First-principles data

## BiGa2Sb (space group No. 115), SL with (m, n) = (2, 2)
DFT (r2SCAN) results
cell volume per atom: 30.4 Å³ per atom

## CoPt4Rh (space group No. 67), SL with (m, n) = (2, 2)
DFT (PBEsol) results
computed energy band gap: 0.00 eV

## CoPt2 (space group No. 139)
hybrid DFT (HSE06) results
computed energy band gap: 0.00 eV

## Al2NiPt2Ti (space group No. 38)
DFT (PBEsol) results
heat of formation: -0.77 eV atom⁻¹

## Sb2As5P5 (space group Pc), 2 + 2 superlattice
PET-OMAD-S (machine-learned potential) results
modulus of rigidity (Hill average): 22.52 GPa
modulus of elasticity (Hill average): 54.78 GPa
Poisson's ratio (Voigt–Reuss–Hill average): 0.216
longitudinal wave velocity of the polycrystalline aggregate: 3.523 km/s
polycrystalline shear wave velocity: 2.120 km/s
elastic-constant Debye temperature T_D: 251.6 K

## AsHgSb (space group No. 160)
hybrid DFT (HSE06) results
electronic DOS in a window of about ±0.4 eV centered on the Fermi energy: 0.262 states/eV per atom

## AlBGa2P3Sb (space group No. 156), SL with (m, n) = (1, 1)
revTPSS results
electronic DOS in a window of about ±0.4 eV centered on the Fermi energy: 0.148 states/eV per atom

## Mo3Nb2Ta4W3 (space group No. 166), SL with (m, n) = (2, 2)
r²SCAN+SOC results
electronic DOS in a window of about ±0.4 eV centered on the Fermi energy: 0.671 states/eV per atom

## BCrMo (space group No. 125), SL with (m, n) = (2, 2)
r²SCAN+rVV10 results
electronic DOS in a window of about ±0.4 eV centered on the Fermi energy: 0.705 states/eV per atom

## MoS2Se2Ti (space group No. 156)
r²SCAN+rVV10 results
electronic DOS in a window of about ±0.4 eV centered on the Fermi energy: 0.272 states/eV per atom

## ordered AgAl0.5Ga0.5O2 (space group No. 164), SL with (m, n) = (3, 3)
DFT (PBEsol) results
compression modulus: 163 GPa

## ordered Sr1.5Ca1.5Zn (space group No. 51), SL with (m, n) = (2, 2)
SevenNet-l3i5 (machine-learned potential) results
heat of formation: -0.09 eV atom⁻¹